Calculations on ZnMgGeSeS3 [P1, #1] with HSE06 (remark: doubtful: it includes the strain energy of another functional's geometry) yield an energy of mixing from MgZnGeS4 and MgZnGeSe4 in the I-4 structure of 3.092 meV/atom.
With HSE06, we obtain for ZnMgGeSe3S [P1, #1] (remark: doubtful: it includes the strain energy of another functional's geometry) an energy of mixing from MgZnGeS4 and MgZnGeSe4 in the I-4 structure of 3.177 meV/atom.